Computed values

crystal; symmetry; theory; result
C6H6MnN4S2; P21/c; r2SCAN+rVV10; CBM effective mass 13.00 m_0
OsBr4; Pbca; r2SCAN+rVV10 shifted to the HSE06 gap; "theoretical absorption edge offset above Eg 0.02 eV; lowest photon energy with direct absorption coefficient α_dir ≥ 10 μm⁻¹ 1.05 eV; α_direct at λ = 589 nm 19 per μm; ideal solar cell efficiency for a 0.5 μm thick absorber with direct absorption only 30.5 %"
Ba4PdAu3; Pmm2; r2SCAN; "real part of the dielectric function at 633 nm -1.1; dielectric loss factor ε″ at 633 nm wavelength 8.7"
TbRhIn; P-62m; r2SCAN; "average atomic basin volume of terbium from Bader analysis 17.3 Å3; average atomic basin volume of rhodium from Bader analysis 24.5 Å3; average atomic basin volume of indium from Bader analysis 21.6 Å3"